## added bromine atom in amorphous WSi2, averaged over the simulated samples
r2SCAN on a learned potential's geometries results
remark: a learned potential made the glass; too high, as those sites weren't relaxed in DFT
median energy of its other sites above the most stable: 3.07 eV

## added fluorine atom in amorphous Ru80P20, averaged over the simulated samples
r2SCAN on a learned potential's geometries results
remark: a learned potential made the glass; too high, as those sites weren't relaxed in DFT
median energy of its other sites above the most stable: 1.85 eV